{"formula": "lanthanum rhodium arsenide (LaRh2As2)", "sg": "P4/nmm", "case": "(100) slab, d_slab = 8.7 Å", "xc": "PBE", "average DOS within approximately ±0.2 eV of the Fermi level [states/eV per atom]": 0.528}
{"formula": "AuIn4 intermetallic", "sg": "Ccce", "case": "(001) slab, d_slab = 9.6 Å", "xc": "PBE+D3(BJ)", "average DOS within approximately ±0.2 eV of the Fermi level [states/eV per atom]": 0.369}
{"formula": "Sc2PtZn intermetallic", "sg": "Fm-3m", "case": "(110) slab, d_slab = 6.9 Å", "xc": "PBEsol", "average DOS within approximately ±0.2 eV of the Fermi level [states/eV per atom]": 0.901}
{"formula": "titanium silicide (TiSi)", "sg": "Cmmm", "case": "(010) slab, d_slab = 6.2 Å", "xc": "LDA", "average DOS within approximately ±0.2 eV of the Fermi level [states/eV per atom]": 0.807}